Sr3O2Se [P-3m1], on the lattice of Sr3O2S / DFT-PBEsol / ⟨d_NN⟩: 2.658 Å / mean Se-site bond distance (CN = 6): 2.937 Å
ordered Hg0.5Cd0.5Se [P3m1], +1.5% [1-100]/[0001] shear strain / DFT-PBEsol / ⟨d_NN⟩: 2.646 Å / distance from cadmium to the closest atom in its first coordination shell: 2.640 Å / maximum distance from Cd to its first-shell neighbors: 2.650 Å
Al3Cd3Y2 [P-6m2], at the lattice parameters of Cd3Y2In3 / DFT-PBEsol / ⟨d_NN⟩: 2.941 Å / average distance from the Al site to its first coordination shell: 3.234 Å
stannic sulfide, two-dimensional crystal / DFT-PBEsol / ⟨d_NN⟩: 2.606 Å / distance between the outermost atomic planes: 3.208 Å / a-axis lattice constant: 3.557 Å / mean Sn-site bond distance (CN = 6): 2.606 Å
strontium tin oxide [P4/mmm], at the lattice parameters of SrTiO3 / DFT-PBEsol / ⟨d_NN⟩: 2.107 Å / mean Sn-site bond distance (CN = 6): 1.947 Å
MoN6W5 [Pmm2], +0.75% [010]/[001] shear strain / DFT-PBE / ⟨d_NN⟩: 2.168 Å / distance from molybdenum to the closest atom in its first coordination shell: 2.226 Å / maximum distance from Mo to its first-shell neighbors: 2.358 Å
Al4BaHf [F-43m], +2% biaxial strain parallel to (111), zero out-of-plane strain / DFT-PBE / ⟨d_NN⟩: 2.992 Å / distance from aluminum to the closest atom in its first coordination shell: 2.828 Å / maximum distance from Al to its first-shell neighbors: 2.907 Å
GeS2Se2Ti, two-dimensional crystal, at the lattice parameters of SnGeS2Se2 / DFT-PBE / ⟨d_NN⟩: 2.509 Å / distance between the outermost atomic planes: 3.066 Å / mean Ti-site bond distance (CN = 6): 2.552 Å
Cd2HgSe3 [I-4m2], at the lattice parameters of Cd2HgS3 / DFT-PBEsol / ⟨d_NN⟩: 2.530 Å / mean Se-site bond distance (CN = 4): 2.534 Å
ScIn2GaO6 [R3], +2% biaxial strain in the (0001) plane, other dimensions held / DFT-PBE / ⟨d_NN⟩: 2.102 Å / distance from indium to the closest atom in its first coordination shell: 2.158 Å / maximum distance from In to its first-shell neighbors: 2.358 Å
BaSrZrNbO6 [F-43m], +1.6% biaxial strain in the (110) plane, other dimensions held / DFT-PBEsol / ⟨d_NN⟩: 2.211 Å / distance from strontium to the closest atom in its first coordination shell: 2.897 Å / maximum distance from Sr to its first-shell neighbors: 2.958 Å
ordered Mg0.75Zn0.25O [P4/mmm], uniaxially strained by -4.5% along [001], zero transverse strain / DFT (LDA) / ⟨d_NN⟩: 1.987 Å / distance from magnesium to the closest atom in its first coordination shell: 1.975 Å / maximum distance from Mg to its first-shell neighbors: 2.091 Å
manganese dichloride [R-3m], at the lattice parameters of CoCl2 / rVV10 / ⟨d_NN⟩: 2.514 Å / mean Mn-site bond distance (CN = 6): 2.514 Å
WSeTe [P-6m2], +3% biaxial strain in the (0001) plane, other dimensions held / rev-vdW-DF2 / ⟨d_NN⟩: 2.651 Å / distance from selenium to the closest atom in its first coordination shell: 2.585 Å / maximum distance from Se to its first-shell neighbors: 2.594 Å
SiGe [Cm], on the lattice of SiSn / DFT-PBE / ⟨d_NN⟩: 2.578 Å / mean Ge-site bond distance (CN = 4): 2.643 Å
GaSbTe3, two-dimensional crystal / DFT-PBE / ⟨d_NN⟩: 2.818 Å / distance between the outermost atomic planes: 7.361 Å / a-axis lattice constant: 4.142 Å / b: 7.202 Å / mean Ga-site bond distance (CN = 6): 3.005 Å